Simulation summary

Task: estimate the ωB97M-V/SMD//B3LYP-D4 result for the first transition state in the aqueous cleavage of the Ge-S bond of Ge(OH)3-SGeH3 (a cluster model of sulfur-passivated germanium) by OH⁻ (3 further explicit waters, etchant at 1 mol/L, associative path; at this point: Ge-O forms).
Answer: Ge–S(leaving group) Wiberg bond index 0.92, IAO net charge q(Ge) of the central atom 1.49 e, IAO charge on the leaving S -0.47 e and Wiberg index of the developing Ge···O bond 0.13